First-principles data

Q: What does r2SCAN give for tetragonal Rb₂IrBr₂F₄ (space group I4/mmm)?
A: The conduction-band density-of-states effective mass is 11 mₑ, the effective conduction band density of states (300 K) is 8.6e+20 cm^-3, the CB1–CB2 separation within the CBM spin channel is 1.64 eV, the energy of the opposite-spin conduction band minimum above the CBM is 1.29 eV, the hole effective mass mh* is 2.6 mₑ and the density-of-states mass md* for holes is 3.3 mₑ.

Q: What does r²SCAN+U give for Mn3Ti3Sb2O16 (space group P1)?
A: The conduction-band density-of-states effective mass is 2.1 mₑ, the effective conduction band density of states (300 K) is 7.5e+19 cm^-3, the CB1–CB2 separation within the CBM spin channel is 0.28 eV, the energy of the opposite-spin conduction band minimum above the CBM is 0.76 eV, the hole effective mass mh* is 4.3 mₑ and the density-of-states mass md* for holes is 4.4 mₑ.

Q: What does r²SCAN+rVV10 give for triclinic C₁₃H₁₂Br₂N₂Zn (space group P-1)?
A: The conduction-band density-of-states effective mass is 8.8 mₑ, the effective conduction band density of states (300 K) is 6.5e+20 cm^-3, the energy separation to the next conduction band is 0.01 eV, the hole effective mass mh* is 2.3 mₑ, the density-of-states mass md* for holes is 3.0 mₑ and the effective density of states at the valence band edge at 300 K is 1.3e+20 cm^-3.

Q: What does r²SCAN+rVV10 give for tetragonal TiSnO₃ (space group I4/m)?
A: The conduction-band density-of-states effective mass is 1.3 mₑ, the effective conduction band density of states (300 K) is 3.9e+19 cm^-3, the energy separation to the next conduction band is 0.73 eV, the hole effective mass mh* is 0.87 mₑ, the density-of-states mass md* for holes is 0.89 mₑ and the effective density of states at the valence band edge at 300 K is 2.1e+19 cm^-3.

Task: estimate the r²SCAN+rVV10 result for monoclinic Bi₂ZnSe₄ (space group C2/m).
Answer: conduction-band density-of-states effective mass 0.45 mₑ, effective conduction band density of states (300 K) 7.6e+18 cm^-3, energy separation to the next conduction band 0.06 eV, hole effective mass mh* 0.82 mₑ, density-of-states mass md* for holes 1.6 mₑ and effective density of states at the valence band edge at 300 K 5.3e+19 cm^-3

Q: What does r2SCAN give for B3 MgS?
A: The conduction-band density-of-states effective mass is 0.28 mₑ, the effective conduction band density of states (300 K) is 3.7e+18 cm^-3, the energy separation to the next conduction band is 4.28 eV, the hole effective mass mh* is 1.6 mₑ, the density-of-states mass md* for holes is 6.2 mₑ and the effective density of states at the valence band edge at 300 K is 3.9e+20 cm^-3.

Task: estimate the r2SCAN result for RbCrP2O5S2 (space group C2).
Answer: conduction-band density-of-states effective mass 7.2 mₑ, effective conduction band density of states (300 K) 4.9e+20 cm^-3, CB1–CB2 separation within the CBM spin channel 0.47 eV, energy of the opposite-spin conduction band minimum above the CBM 0.83 eV, hole effective mass mh* 4.7 mₑ and density-of-states mass md* for holes 5.6 mₑ

Task: estimate the r²SCAN+rVV10 result for triclinic C₉H₁₄AgN₃O₅ (space group P-1).
Answer: conduction-band density-of-states effective mass 15 mₑ, effective conduction band density of states (300 K) 1.4e+21 cm^-3, energy separation to the next conduction band 0.08 eV, hole effective mass mh* 2.5 mₑ, density-of-states mass md* for holes 3.8 mₑ and effective density of states at the valence band edge at 300 K 1.9e+20 cm^-3

Q: What does r²SCAN+U give for triclinic FrCoF₆ (space group P-1)?
A: The conduction-band density-of-states effective mass is 17 mₑ, the effective conduction band density of states (300 K) is 1.8e+21 cm^-3, the CB1–CB2 separation within the CBM spin channel is 0.07 eV, the hole effective mass mh* is 5.5 mₑ, the density-of-states mass md* for holes is 5.6 mₑ and the effective density of states at the valence band edge at 300 K is 3.3e+20 cm^-3.

Q: What does r2SCAN give for rhombohedral Al₃O₃N (space group R-3m)?
A: The conduction-band density-of-states effective mass is 0.39 mₑ, the effective conduction band density of states (300 K) is 6e+18 cm^-3, the energy separation to the next conduction band is 1.42 eV, the hole effective mass mh* is 1.8 mₑ, the density-of-states mass md* for holes is 4.3 mₑ and the effective density of states at the valence band edge at 300 K is 2.2e+20 cm^-3.

Task: estimate the r²SCAN+rVV10 result for monoclinic Rb₃CePm₂S₆ (space group C2/m).
Answer: conduction-band density-of-states effective mass 1.0 mₑ, effective conduction band density of states (300 K) 2.6e+19 cm^-3, CB1–CB2 separation within the CBM spin channel 0.20 eV, energy of the opposite-spin conduction band minimum above the CBM 0.05 eV, density-of-states mass md* for holes 19 mₑ and effective density of states at the valence band edge at 300 K 2.1e+21 cm^-3

Q: What does r²SCAN+rVV10 give for triclinic C₁₄H₁₇N₃S (space group P-1)?
A: The conduction-band density-of-states effective mass is 6.3 mₑ, the effective conduction band density of states (300 K) is 4e+20 cm^-3, the energy separation to the next conduction band is 0.03 eV, the hole effective mass mh* is 7.0 mₑ, the density-of-states mass md* for holes is 9.9 mₑ and the effective density of states at the valence band edge at 300 K is 7.8e+20 cm^-3.

Task: estimate the r²SCAN+rVV10 result for Sr2BrCl3 (space group Amm2).
Answer: conduction-band density-of-states effective mass 0.44 mₑ, effective conduction band density of states (300 K) 7.4e+18 cm^-3, energy separation to the next conduction band 0.41 eV, hole effective mass mh* 2.9 mₑ, density-of-states mass md* for holes 2.5 mₑ and effective density of states at the valence band edge at 300 K 9.9e+19 cm^-3

Q: What does r2SCAN give for monoclinic Na₂TiS₃ (space group C2/m)?
A: The conduction-band density-of-states effective mass is 7.3 mₑ, the effective conduction band density of states (300 K) is 4.9e+20 cm^-3, the energy separation to the next conduction band is 0.01 eV, the hole effective mass mh* is 0.76 mₑ, the density-of-states mass md* for holes is 1.2 mₑ and the effective density of states at the valence band edge at 300 K is 3.2e+19 cm^-3.

Q: What does r²SCAN+U give for CaMo2O4 (space group Fd-3m)?
A: The conduction-band density-of-states effective mass is 0.48 mₑ, the effective conduction band density of states (300 K) is 8.4e+18 cm^-3, the CB1–CB2 separation within the CBM spin channel is 0.27 eV, the hole effective mass mh* is 6.2 mₑ, the density-of-states mass md* for holes is 8.3 mₑ and the effective density of states at the valence band edge at 300 K is 6e+20 cm^-3.

Q: What does r²SCAN+rVV10 give for orthorhombic Rb₃Ag₂Cl₅ (space group Immm)?
A: The conduction-band density-of-states effective mass is 0.48 mₑ, the effective conduction band density of states (300 K) is 8.4e+18 cm^-3, the energy separation to the next conduction band is 1.17 eV, the hole effective mass mh* is 1.5 mₑ, the density-of-states mass md* for holes is 4.2 mₑ and the effective density of states at the valence band edge at 300 K is 2.2e+20 cm^-3.

Q: What does r2SCAN give for orthorhombic GaCmO₃ (space group Pnma)?
A: The conduction-band density-of-states effective mass is 0.39 mₑ, the effective conduction band density of states (300 K) is 6.2e+18 cm^-3, the CB1–CB2 separation within the CBM spin channel is 0.69 eV, the hole effective mass mh* is 6.6 mₑ, the density-of-states mass md* for holes is 14 mₑ and the effective density of states at the valence band edge at 300 K is 1.3e+21 cm^-3.

Q: What does r2SCAN give for monoclinic Sr₃Ca₂Si₂N₆ (space group C2/c)?
A: The conduction-band density-of-states effective mass is 0.47 mₑ, the effective conduction band density of states (300 K) is 8e+18 cm^-3, the energy separation to the next conduction band is 0.51 eV, the hole effective mass mh* is 1.3 mₑ, the density-of-states mass md* for holes is 1.8 mₑ and the effective density of states at the valence band edge at 300 K is 6.2e+19 cm^-3.

Q: What does r2SCAN give for hexagonal YSF?
A: The conduction-band density-of-states effective mass is 1.7 mₑ, the effective conduction band density of states (300 K) is 5.7e+19 cm^-3, the energy separation to the next conduction band is 0.07 eV, the hole effective mass mh* is 0.95 mₑ, the density-of-states mass md* for holes is 1.6 mₑ and the effective density of states at the valence band edge at 300 K is 5.2e+19 cm^-3.

Q: What does r²SCAN+rVV10 give for Rb2SiS4 (space group C2/m)?
A: The conduction-band density-of-states effective mass is 1.9 mₑ, the effective conduction band density of states (300 K) is 6.4e+19 cm^-3, the energy separation to the next conduction band is 0.33 eV, the hole effective mass mh* is 1.5 mₑ, the density-of-states mass md* for holes is 4.4 mₑ and the effective density of states at the valence band edge at 300 K is 2.3e+20 cm^-3.

Q: What does r2SCAN give for trigonal BaCa₂O₃ (space group P-3m1)?
A: The conduction-band density-of-states effective mass is 1.5 mₑ, the effective conduction band density of states (300 K) is 4.4e+19 cm^-3, the energy separation to the next conduction band is 2.38 eV, the hole effective mass mh* is 1.6 mₑ, the density-of-states mass md* for holes is 1.6 mₑ and the effective density of states at the valence band edge at 300 K is 5.2e+19 cm^-3.

Q: What does r²SCAN+U give for triclinic FeSn₂V₃(PO₄)₆ (space group P1)?
A: The conduction-band density-of-states effective mass is 9.9 mₑ, the effective conduction band density of states (300 K) is 7.8e+20 cm^-3, the CB1–CB2 separation within the CBM spin channel is 0.01 eV, the density-of-states mass md* for holes is 15 mₑ, the effective density of states at the valence band edge at 300 K is 1.5e+21 cm^-3 and the spacing between the uppermost valence band and the next one of like spin is 0.07 eV.

Q: What does r²SCAN+rVV10 give for orthorhombic K₂NaInAs₂ (space group Ibam)?
A: The conduction-band density-of-states effective mass is 0.15 mₑ, the effective conduction band density of states (300 K) is 1.5e+18 cm^-3, the energy separation to the next conduction band is 0.61 eV, the hole effective mass mh* is 1.2 mₑ, the density-of-states mass md* for holes is 2.7 mₑ and the effective density of states at the valence band edge at 300 K is 1.1e+20 cm^-3.

Task: estimate the r2SCAN result for trigonal SrVAsO₆ (space group P-31c).
Answer: conduction-band density-of-states effective mass 2.6 mₑ, effective conduction band density of states (300 K) 1e+20 cm^-3, energy separation to the next conduction band 0.00 eV, hole effective mass mh* 5.1 mₑ, density-of-states mass md* for holes 12 mₑ and effective density of states at the valence band edge at 300 K 9.8e+20 cm^-3

Q: What does r2SCAN give for Mg2NbN3 (space group Cmc21)?
A: The conduction-band density-of-states effective mass is 1.3 mₑ, the effective conduction band density of states (300 K) is 3.7e+19 cm^-3, the energy separation to the next conduction band is 0.52 eV, the hole effective mass mh* is 1.9 mₑ, the density-of-states mass md* for holes is 6.5 mₑ and the effective density of states at the valence band edge at 300 K is 4.2e+20 cm^-3.

Task: estimate the r2SCAN result for triclinic Ba₂Cu₂F₇ (space group P-1).
Answer: conduction-band density-of-states effective mass 14 mₑ, effective conduction band density of states (300 K) 1.3e+21 cm^-3, CB1–CB2 separation within the CBM spin channel 1.81 eV, energy of the opposite-spin conduction band minimum above the CBM 1.80 eV, hole effective mass mh* 15 mₑ and density-of-states mass md* for holes 11 mₑ

Q: What does r²SCAN+rVV10 give for orthorhombic K₂MnPo₂ (space group Ibam)?
A: The conduction-band density-of-states effective mass is 0.29 mₑ, the effective conduction band density of states (300 K) is 3.8e+18 cm^-3, the CB1–CB2 separation within the CBM spin channel is 0.50 eV, the hole effective mass mh* is 4.0 mₑ, the density-of-states mass md* for holes is 6.2 mₑ and the effective density of states at the valence band edge at 300 K is 3.9e+20 cm^-3.

Q: What does r²SCAN+rVV10 give for orthorhombic C₂H₇N₇ (space group Pnma)?
A: The conduction-band density-of-states effective mass is 4.9 mₑ, the effective conduction band density of states (300 K) is 2.7e+20 cm^-3, the energy separation to the next conduction band is 0.00 eV, the hole effective mass mh* is 7.3 mₑ, the density-of-states mass md* for holes is 14 mₑ and the effective density of states at the valence band edge at 300 K is 1.3e+21 cm^-3.

Task: estimate the r²SCAN+U result for monoclinic RaCoPoO₆ (space group C2).
Answer: conduction-band density-of-states effective mass 7.1 mₑ, effective conduction band density of states (300 K) 4.8e+20 cm^-3, CB1–CB2 separation within the CBM spin channel 0.14 eV, hole effective mass mh* 8.3 mₑ, density-of-states mass md* for holes 7.8 mₑ and effective density of states at the valence band edge at 300 K 5.5e+20 cm^-3

Q: What does r²SCAN+rVV10 give for orthorhombic Rb₂PtSe₂ (space group Immm)?
A: The conduction-band density-of-states effective mass is 2.5 mₑ, the effective conduction band density of states (300 K) is 9.7e+19 cm^-3, the energy separation to the next conduction band is 2.07 eV, the hole effective mass mh* is 1.4 mₑ, the density-of-states mass md* for holes is 2.4 mₑ and the effective density of states at the valence band edge at 300 K is 9.3e+19 cm^-3.

Task: estimate the r²SCAN+rVV10 result for monoclinic C₁₁H₁₂Cl₄CuN₂ (space group C2/c).
Answer: conduction-band density-of-states effective mass 15 mₑ, effective conduction band density of states (300 K) 1.4e+21 cm^-3, CB1–CB2 separation within the CBM spin channel 0.00 eV, energy of the opposite-spin conduction band minimum above the CBM 1.19 eV, hole effective mass mh* 14 mₑ and density-of-states mass md* for holes 6.9 mₑ

Task: estimate the r²SCAN+rVV10 result for wurtzite-stannite Ag₂HgSnS₄.
Answer: conduction-band density-of-states effective mass 0.089 mₑ, effective conduction band density of states (300 K) 6.7e+17 cm^-3, energy separation to the next conduction band 1.17 eV, hole effective mass mh* 0.70 mₑ, density-of-states mass md* for holes 1.0 mₑ and effective density of states at the valence band edge at 300 K 2.6e+19 cm^-3